DFT results

Within mBEEF, Sr₂PtAl (R3m) (-1.2% biaxial strain in the (0001) plane) is found to have a mean atomic volume of 33.5 Å^3/atom. MnFe (P6̄m2) (P-6m2 order with 64% unlike pairs) was studied in rev-vdW-DF2 (remark: doubtful: it includes the strain energy of another functional's geometry), where its energy relative to the P3̄m1 ordering equals 433.5 meV atom⁻¹. hexagonal La₂O₃ (P3̄m1) (+2.4% shear strain between [0001] and [1-100]) was studied in DFT-r2SCAN (remark: doubtful), where its directionally averaged hole effective mass (harmonic mean) equals 1.644 m₀. Within MACE-MPA-0 (machine-learned potential), Bi₂GeO₅ (Cmc2₁) (-3.6% uniaxial strain along [010]) is found to have a strain energy of 5.981 meV atom⁻¹ and a stress along the uniaxial loading direction (positive for tension) of -3.449 GPa.